DFT results

We ran PBE0-D3(BJ)//ωB97X-D3(BJ) on the gas-phase dissociative ionization e⁻ + Se(SiMe3)2 → Se(SiMe3) + SiMe3⁺ + 2 e⁻ (remark: not checked against measurements) and found that its thermochemical onset at 0 K is 9.73 eV.
We ran PBEsol on BaTiO3 (perovskite, 8 f.u. cell, 7 Sn in place of Ti) (one quasi-random cell, stress-free, space group Pm-3m, pseudocubic axes a ≤ b ≤ c, single domain at 0 K and fixed strain) (remark: not checked against measurements; its symmetry isn't settled) and found that its relative permittivity ε_r in the c direction from the D–E chord between ±1 MV/cm is 28.3, its P_c(E_c = 1 MV/cm) − P_c(0) for a field along c is 2.42 μC/cm² and its stored energy density ∫E dP from 0 to 1 MV/cm along c is 1.21 J/cm³.